First-principles data

compound, symmetry, system, functional, remark, result
Mg2MnGaN4, #31, "neutral N vacancy (site 3 of 3), periodic cell with 32 atoms", PBEsol+DMFT, -, largest lasting moment of a d shell in the paramagnet 2.868 μB; largest instantaneous moment of a d shell 3.146 μB
Ag3SeF2, #71, -, DFT-HSE06, doubtful: it includes the strain energy of another functional's geometry, formation energy -0.75 eV/atom
HgTl2SnI4, #12, "(010) facet, film thickness 7.0 Å", HSE12s, -, electron affinity 3.57 eV
TiCu6GeSe8, #119, -, HSEsol, -, density of states within about 0.4 eV of the Fermi level 0.467 states/eV per atom
Hf2MoGa5, #139, "neutral Mo vacancy, periodic cell with 32 atoms", DFT-PBEsol, -, density of states within about 0.4 eV of the Fermi level 0.453 states/eV per atom
InGaZnO4, R3m, "As substituting for Ga, 1 in 4", DFT-r2SCAN, doubtful: two programs disagree under PBEsol, substitution energy 4.02 eV
Co2Ge, P4/nmm, -, DFT-r2SCAN, -, density of states within about 0.4 eV of the Fermi level 0.767 states/eV per atom; spin polarisation near the Fermi level -47.61 %; largest spin moment on one atom 1.436 μB
Bi2OS2, #67, "Sb-for-S substitution (4-fold site), 1 of 12 replaced", rVV10, -, substitution energy 2.21 eV